{"compound": "CdMg2O8Zn5", "space_group": "P3m1, trigonal", "system": "neutral Zn vacancy (site 2 of 5), pure-element reservoirs, 64-atom supercell", "method": "HSE", "remark": "doubtful: it includes the strain energy of another functional's geometry", "energy of formation [eV]": 6.8}
{"compound": "AsSi2Sr5", "space_group": "I4/mcm, tetragonal", "system": "neutral Si vacancy, pure-element reservoirs, 32-atom supercell", "method": "DFT-LDA", "remark": "doubtful: it includes the strain energy of another functional's geometry", "energy of formation [eV]": 2.3}
{"compound": "RhTa3", "space_group": "Pm-3n, cubic", "system": "neutral antisite Ta on the Rh sublattice, 32-site supercell, μ_Rh at the Rh-rich limit", "method": "r²SCAN", "energy of formation [eV]": 1.9}
{"compound": "HgSe3Te3Zn5", "space_group": "P3m1, trigonal", "system": "neutral Te interstitial, pure-element reservoirs, 36-atom supercell", "method": "BLYP", "remark": "doubtful: it includes the strain energy of another functional's geometry", "energy of formation [eV]": 3.3}